Simulation summary

Q: What does PET-OMat-S (machine-learned potential) give for LaAlTe2 (space group Pm)?
A: The G_VRH is 29.79 GPa, the VRH Young's modulus is 73.64 GPa, the Hill-averaged Poisson ratio is 0.236, the polycrystalline longitudinal elastic wave velocity vl is 3.818 km/s, the S-wave velocity of the polycrystalline material is 2.244 km/s and the elastic-constant Debye temperature TD is 239.5 K.

Task: estimate the AM05 result for CaZrN2 (space group R-3m) (+1% biaxial strain in (0001), no Poisson relaxation).
Answer: theoretical bandgap energy 0.43 eV

Task: estimate the rVV10 result for HgSnSe2 (space group P4/mmm).
Answer: elastic constant C13 30.53 GPa, elastic constant C33 98.21 GPa, elastic constant C44 14.74 GPa, Hill-averaged Poisson ratio 0.326, polycrystalline longitudinal elastic wave velocity vl 3.276 km/s and S-wave velocity of the polycrystalline material 1.665 km/s

Q: What does DFT (LDA) give for HgPbF6 (space group R-3)?
A: The theoretical lowest direct bandgap is 1.254 eV.

Q: What does DFT-r2SCAN give for ordered Cd0.2Hg0.2Zn0.6S (space group R3m)?
A: The frequency of the lowest Γ-point optical mode (negative values denote imaginary frequencies) is 24.39 cm^-1, the mean κ_lat (T = 300 K) is 2.539 W m-1 K-1, the in-plane (⊥ c) lattice thermal conductivity at 300 K is 3.415 W m-1 K-1 and the Tr(κL)/3 at 300 K with zero isotopic mass variance is 2.619 W m-1 K-1.

Task: estimate the DFT-r2SCAN result for Cs4AuHCl2 (space group P2/m) (under uniaxial strain of +1% in the [010] direction) (remark: without LO-TO splitting).
Answer: ω_max(Γ) 415 cm^-1

Q: What does rVV10 give for Mo2Al (space group I4/mmm)?
A: The density of states within about 0.2 eV of the Fermi energy is 0.878 states/eV per atom and the Fermi velocity averaged over the Fermi surface is 3.142 10⁵ m/s.

Task: estimate the DFT-r2SCAN result for Hf3TaO (space group Pm-3m) (under uniaxial strain of +4.5% in the [110] direction).
Answer: mean atomic volume 17.8 Å3/atom

Q: What does MS-B86bl give for Ni3Pb (space group P6_3/mmc)?
A: The formation energy per atom is 0.15 eV per atom.

Q: What does r2SCAN+rVV10 give for LaScIn2O6 (space group R-3) (under uniaxial strain of -0.8% in the [11-20] direction)?
A: The mean atomic volume is 15.0 Å3/atom.

Q: What does DFT-r2SCAN give for Y3Al2InN6 (space group C2/m)?
A: The frequency of the lowest Γ-point optical mode (negative values denote imaginary frequencies) is -320.7 cm^-1, the mean high-frequency relative permittivity is 7.483 and the polarization-averaged long-wavelength refractive index is 2.736.

Task: estimate the CHGNet 0.3.0+D3(BJ) (machine-learned potential) result for In6As5N (space group P31m).
Answer: mean atomic volume 25.7 Å3/atom